formula, symmetry, system, theory, remark, result, experiment
"BAs with 10^19.75 beryllium dopant atoms per cubic centimetre, synthesized at 900 °C with the anion share set to 1", -, -, our DFT code (r2SCAN), an upper limit, log10 of the compensating charge per cm³ 12, -
trigonal MgSiCl, P-3m1, -, r2SCAN+rVV10, -, magnetic moment 0.00 μB per atom, -
Nd3N2SeBr, Pnma, -, r2SCAN+rVV10, -, density 6.04 g/cm³; energy above competing phases 97 meV/atom, -
SrZnCl4, I41/a, -, r2SCAN+rVV10, -, calculated band gap 5.21 eV, -
"HfO2: monoclinic HfO2 with 2 C and 1 N added, and 1 O removed, in charge state +1, structure fdbbdf", -, -, our DFT code (PBEsol), -, energy from the start -1.72 eV, -
Y3AsS3, Pm-3m, -, r2SCAN, -, density 4.15 g/cm³; energy above competing phases 136 meV/atom; cohesive energy 5.54 eV/atom, -
orthorhombic NaNdTi2O6, Pmn2_1, -, HSE06, 4f levels left out, calculated least direct gap 3.91 eV, -
ScZrF7, P42nm, -, PBEsol, -, density 3.59 g/cm³, -
Ca in Al15Ga21N36, -, -, VASP (PBE+U), -, level above the valence edge 0.9556 eV; barrier to hole capture 0.104 eV; log10 of the hole capture coefficient -6.41 cm³/s; DLTS peak temperature 426 K, -
double perovskite Ba2CaTeO6, -, -, r2SCAN, -, calculated band gap 4.17 eV, -
tetragonal W5SiB2, I4/mcm, -, r2SCAN, -, formation energy -0.27 eV per atom, -
tetragonal TiMoS, P4/nmm, -, r2SCAN, -, volume 16.5 Å³ per atom, -
"WSe2 with 10^20.6 niobium dopant atoms per cubic centimetre, synthesized at 1100 °C with the anion share set to 0.5", -, -, HSE06 defect energies in mass action, an upper limit, log10 of the compensating charge per cm³ 12, -
UNi5, P6/mmm, no spin, r2SCAN, -, density 11.52 g/cm³; cohesive energy 4.95 eV/atom; states at Fermi level 0.948 per eV per atom, "UNi5 (face-centered cubic, F-43m): density 11.31 g/cm³"
H|Si3|H at −2% strain with 19.5×10¹² electrons per cm², -, -, "VASP (PBE, rigid bands)", -, Stark shift of the gap -14 meV, -
tetragonal YFeRhSi2, I-4m2, -, r2SCAN+rVV10, -, magnetic moment 0.00 μB per atom, -